With RPBE ΔSCF on r2SCAN+rVV10 geometries, we obtain for a surface Ru atom (bonded to H and 9 Ru, and to C of the adsorbate; 0.1 Å above the adsorbate-free surface's top heavy atom) beside the adsorbed product of the step OMe* → H2C=O* + H* (earlier: OMe is adsorbed alone) on adsorbate-free Ru(0001) (surface coverage 0.99 nm⁻²) (remark: the product may have lower forms) a core-level Ru 3d5/2 binding energy (from the Fermi level, calibrated to one measured line) of 279.69 eV and a core-level Ru 3d5/2 binding-energy shift (relative to the substrate's own line) of -0.31 eV.
Calculations on a surface Ru atom (bonded to 6 Al and 4 Ru, and to I of the adsorbate; 0.1 Å above the adsorbate-free surface's top heavy atom; one of 2 alike) beside intact adsorbed HI on bare RuAl(110) (coverage 1.00 per nm²) with r2SCAN ΔSCF on r2SCAN+rVV10 geometries (remark: its lab check passed, but had no case like this; its calibration, in a metal, may not carry over; at best metastable, as a reacted form is lower) yield a core-level Ru 3d5/2 binding energy (from the Fermi level, calibrated to one measured line) of 278.64 eV.